DFT results

According to r2SCAN, the neutral Li interstitial in SnGeSiN₄ (Cc, #9) (relative to the pure elements, supercell of 28 atoms) (remark: doubtful: it includes the strain energy of another functional's geometry) has a defect formation enthalpy ΔHf of 2.07 eV. At the SevenNet-l3i5 (machine-learned potential) level, Ti3Sn2Sb2 (C2/m) shows a mean atomic volume of 22.5 Å³ per atom.